DFT results

Q: What does HSE06 give for RuRhCo(100) surface [I4mm, No. 107] (9.2-Å-thick slab) (remark: doubtful: the cells may be in different spin or electronic states, so their differences needn't come from the stated change)?
A: The total magnetic moment per atom is 1.02 Bohr magnetons per atom.